First-principles data

compound & system & functional & remark & C_Q (e²qQ/h) of ⁷¹Ga [MHz] \\
\hline
a-InGaZnO₄ cooled at a rate of 270 × 10¹² K/s & Ga atom (bonded to 5 O; 3.84 Å from the defect) at an O vacancy holding two H (charge 0; as two H on metals; the missing O was bonded to 2 Ga and 1 Zn; nearest metals Zn at 1.8 Å, Ga at 2.0 Å, Ga at 2.2 Å, In at 3.6 Å and Zn at 3.7 Å) & HSE06 on r²SCAN geometries & such values missed their lab check; a learned potential made the glass; includes a lasting rearrangement of the glass & -27.3 \\